Formula	Case	Method	Remark	I$_{IR}$ per cell (E ⊥ surface) [km/mol]
α-cristobalite SiO2(101) with 4.9 single silanols per nm²	band of the bend of OH bonded to Si (the lower in wavenumber of 2 such; one mode per cell) at the reacting site before the step O-H* + Si(nPr)(OMe)3 → O-Si(nPr)(OMe)2* + MeOH, 1.6 nm² cell	PBEsol	not checked against measurements	150
bare Si(001)-2×1	band of the antisymmetric deformation of SiH3 bonded to Sn (2 modes per cell) at the reacting site after the step SiH4(g) → SiH3* + H* (at the two atoms of one dimer (bare Si and bare Sn)), simulation cell of 2.4 nm²	PBEsol	not checked against measurements; the product may have lower forms	5.1